First-principles data

According to HSE, vanadium on W's site in free-standing monolayer WS2 (2H) under 2% biaxial tension (remark: a hybrid suits the metal reservoir poorly; a lower bound, as the guest's own compounds aren't counted; not checked against measurements) has a formation energy at q = 0 under tungsten-rich conditions with body-centered cubic vanadium as the V source of -0.09 eV and a formation energy at q = 0 under sulfur-rich conditions with body-centered cubic vanadium as the V source of -2.79 eV.

According to GGA-PBEsol, the asymmetric 24.7° tilt grain boundary about [110], (-6 6 5)/(-7 7 1) in fcc Cu (remark: not checked against measurements; a lower structure may exist; may depend on the cell's size) has a GBE of 0.91 J m-2.

According to a collision-limit estimate on PBE0-D3(BJ), the gas-phase reaction V(tBu)Cl3 → VCl3 + tBu (remark: not checked against measurements) has an upper bound on log10(k∞/s⁻¹) at 200 °C of 3.4, an upper bound on log10(k∞/s⁻¹) at 300 °C of 6.3 and an upper bound on log10(k∞/s⁻¹) at 400 °C of 8.2.

At the DD-PBE0 on HSE06 geometries level, a Hᵢ center in wurtzite AlN (charge 0, spin 1/2, about C3v symmetry, nucleus: N with 4 Al at 1.88 to 1.90 Å, 2.33 Å from the atom with the most spin, mean of 3 alike) (remark: this charge is never the stable one) shows an a_iso(¹⁴N) of 7.92 MHz, a ¹⁴N anisotropic hyperfine constant b (A∥ = a + 2b) of 2.96 MHz, a ¹⁴N nuclear quadrupole coupling constant of -0.03 MHz and a site spin magnetisation (Voronoi-cell integration) of 0.052 electrons.